{"compound": "W6Mn11C5", "space_group": "C2/m", "method": "PBE", "volume per atom [Å3/atom]": 10.8}
{"compound": "Pd2BiTe", "space_group": "P-6m2", "method": "r2SCAN", "E_form [eV per atom]": -0.36}
{"compound": "tetragonal Fe7Pd9", "space_group": "I4/mmm", "system": "(110) in-plane biaxial strain of +0.5%", "method": "MEAM (force field)", "remark": "not the ground state; doubtful: it relaxed to a cell whose proportions differ from the given one's by over 8%", "total energy per atom referenced to zero strain [meV per atom]": 0.530, "mean in-plane stress σ∥ (positive = tensile) [GPa]": 1.227}
{"compound": "Mn5CuGa4", "space_group": "P4/mmm", "method": "GAM", "DOS near EF (about ±0.2 eV) [states/eV per atom]": 0.751, "spin polarization near the Fermi level [%]": -41.17, "max. atomic spin moment ms [Bohr magnetons]": 3.374}
{"compound": "monoclinic Al2O7Ti2", "space_group": "C2/c", "method": "SevenNet-l3i5 (machine-learned potential)", "remark": "doubtful: it relaxed to a cell whose proportions differ from the given one's by over 8%", "volume per atom [Å3/atom]": 12.7}
{"compound": "rhombohedral N2SnZn", "space_group": "R3m", "system": "initially R3m", "method": "SevenNet-0+D3(BJ) (machine-learned potential)", "E_form [eV per atom]": -0.01}
{"compound": "andalusite (Al2O5Si)", "system": "at a pressure of 16 GPa", "method": "r²SCAN0", "optical absorption threshold at 10 per micron [eV]": 10.16, "reflectance (589 nm) [%]": 4.687, "refractive index n (λ = 589 nm)": 1.553, "extinction coefficient κ (λ = 589 nm)": 0.000, "refractive index n (λ = 193 nm)": 1.629, "extinction coefficient κ (λ = 193 nm)": 0.000, "measured": "Al2O5Si (andalusite, Pnnm) at ambient pressure: refractive index 1.639 (at 589 nm, mean over directions)"}
{"compound": "HgCd5S4Te2", "space_group": "P3m1", "method": "HSE06", "volume per atom [Å3/atom]": 28.6}
{"compound": "trigonal S3Se2Sn3Te", "space_group": "P3m1", "system": "(0001) in-plane biaxial strain of -1.6%", "method": "r²SCAN+D3(BJ)", "remark": "doubtful: the average over energy may be far from the value at the Fermi level itself, and can even change the other way", "DOS near EF (about ±0.2 eV) [states/eV per atom]": 0.137}
{"compound": "Sc3HfCo4", "space_group": "Pmmm", "method": "PBEsol", "lattice constant a [Å]": 3.095, "cell parameter along the b axis [Å]": 4.360, "cell parameter along the c axis [Å]": 8.724, "ρ_calc [g/cm3]": 7.746, "avg. NN distance rNN [Å]": 2.646, "minimum distance from Hf to its nearest neighbors [Å]": 2.625}
{"compound": "rhombohedral BIn3Sb4", "space_group": "R-3m", "system": "at a pressure of 6 GPa", "method": "HSE06", "theoretical band gap Eg [eV]": 0.00}
{"compound": "cubic Cu7Fe", "space_group": "Fm-3m", "method": "MACE-MPA-0 (machine-learned potential)", "remark": "not the ground state", "Voigt–Reuss–Hill shear modulus [GPa]": 45.27, "modulus of elasticity (Hill average) [GPa]": 121.9, "elastic modulus C11 [GPa]": 158.7, "elastic modulus C12 [GPa]": 119.5, "elastic modulus C44 [GPa]": 78.50, "Poisson's ratio (Voigt–Reuss–Hill average)": 0.347}
{"compound": "monoclinic CoNi5", "space_group": "P2/m", "system": "(100) in-plane biaxial strain of +0.5%", "method": "MEAM (force field)", "volume per atom [Å3/atom]": 11.0}
{"compound": "monoclinic Ba2Ir3Pt", "space_group": "Cm", "method": "BLYP", "remark": "doubtful: it includes the strain energy of another functional's geometry", "energy difference ΔE with respect to the R-3m ordered configuration [meV per atom]": -6.529}
{"compound": "rhombohedral Cl2F6Ru", "space_group": "R-3", "method": "r²SCAN+D3(BJ)", "remark": "doubtful: the average over energy may be far from the value at the Fermi level itself, and can even change the other way", "DOS near EF (about ±0.2 eV) [states/eV per atom]": 0.633}
{"compound": "rhombohedral Se2Zr", "space_group": "R-3m", "method": "PET-MAD-S 1.6 (machine-learned potential)", "remark": "doubtful: it includes the strain energy of another functional's geometry", "E_form [eV per atom]": -1.57}